Simulation summary

At the DFT-PBEsol level, cubic Pb2HfNbO6 (Fm-3m, no. 225) shows a mean density of states in a window of roughly ±0.2 eV centred on EF of 0.418 states/eV per atom.

At the DFT (LDA) level, tetragonal Cu5Zn4In (P4/mmm, no. 123) ([110] axis strained by +1.6%, remaining dimensions unchanged) shows a mean density of states in a window of roughly ±0.2 eV centred on EF of 0.230 states/eV per atom.

At the TM level, tetragonal ordered Mo0.5W0.5Ir2In (P4/mmm, no. 123) shows a mean density of states in a window of roughly ±0.2 eV centred on EF of 0.489 states/eV per atom.

According to DFT (r2SCAN), CrSb2Se6 (R3) has a mean density of states in a window of roughly ±0.2 eV centred on EF of 0.318 states/eV per atom, a spin polarization near the Fermi level of -2.55 % and a largest on-site spin moment of 2.945 μB.

According to DFT-PBEsol, SrCo2SiGe (I4mm) (on the lattice of SrRh2SiGe) has a mean density of states in a window of roughly ±0.2 eV centred on EF of 0.665 states/eV per atom, a spin polarization near the Fermi level of 29.82 % and a largest on-site spin moment of 0.320 μB.

According to DFT-PBEsol, monoclinic NbV8Mo (C2/m, no. 12) has a mean density of states in a window of roughly ±0.2 eV centred on EF of 1.394 states/eV per atom, a Voigt–Reuss–Hill shear modulus of 51.03 GPa, a polycrystalline Young's modulus (Hill) of 141.2 GPa, a Poisson's ratio νH in the Hill approximation of 0.383, a longitudinal sound speed in the polycrystalline material of 6.095 km s⁻¹ and a speed of sound (shear waves, polycrystal) of 2.652 km s⁻¹.

At the vdW-DF3-opt1 level, In2AlAs2Sb (P-3m1) (-1.5% biaxial strain in the (0001) plane) shows a mean density of states in a window of roughly ±0.2 eV centred on EF of 0.464 states/eV per atom.

According to LDA+SOC, orthorhombic PtPdSi (Amm2, no. 38) (+3% strain applied along the [100] axis) has a mean density of states in a window of roughly ±0.2 eV centred on EF of 0.231 states/eV per atom.

At the MS-B86bl level, C11b Cr2Al (I4/mmm, no. 139) shows a mean density of states in a window of roughly ±0.2 eV centred on EF of 0.763 states/eV per atom and a Fermi velocity averaged over the Fermi surface of 3.088 10⁵ m/s.

At the DFT (LDA) level, orthorhombic CrCoTe (Cmcm, no. 63) (under 4 GPa) shows a mean density of states in a window of roughly ±0.2 eV centred on EF of 0.540 states/eV per atom.

According to WC, VC (Cmcm) has a mean density of states in a window of roughly ±0.2 eV centred on EF of 0.518 states/eV per atom and a Fermi velocity averaged over the Fermi surface of 4.552 10⁵ m/s.

At the LAK level, tetragonal WFe2AuN (P4/mmm, no. 123) (remark: not the ground state) shows a mean density of states in a window of roughly ±0.2 eV centred on EF of 0.615 states/eV per atom, a spin polarization near the Fermi level of -58.12 % and a largest on-site spin moment of 3.040 μB.

According to hybrid DFT (HSE06), trigonal Ti2ZrSe5Te (P3m1, no. 156) (+3% (0001) biaxial strain) (remark: doubtful: the average over energy may be far from the value at the Fermi level itself, and can even change the other way) has a mean density of states in a window of roughly ±0.2 eV centred on EF of 0.143 states/eV per atom.

At the r2SCAN+rVV10 level, Ti6CoCu (I4/mmm) shows a mean density of states in a window of roughly ±0.2 eV centred on EF of 0.935 states/eV per atom.

According to hybrid DFT (HSE06), rhombohedral LaYSbBi (R3m, no. 160) ([11-20] axis strained by +2%, remaining dimensions unchanged) has a mean density of states in a window of roughly ±0.2 eV centred on EF of 0.092 states/eV per atom, a strain-induced change in total energy of 4.024 meV per atom and a uniaxial stress (tension positive) of 1.917 GPa.

At the vdW-DF-cx level, monoclinic Cu2HgGeSe3Te (Cm, no. 8) ([010] axis strained by +3.6%, remaining dimensions unchanged) shows a mean density of states in a window of roughly ±0.2 eV centred on EF of 0.090 states/eV per atom.